Simulation summary

* TiHf3N4 (space group Pm-3m), vanadium atom occupying a titanium lattice site, 1/4 substitution: PBEsol cell parameter a 4.433 Å, ⟨d⟩ from the doped site to its 6 NNs 2.216 Å, lattice volume change on a per-atom basis -0.193 %
* HfMoSi (space group Pnma): PBEsol cell parameter a 6.903 Å, b-axis length 3.456 Å, c lattice constant 8.134 Å, mass per unit volume 10.36 g/cm^3, average nearest-neighbor distance 2.566 Å, smallest interatomic separation 2.493 Å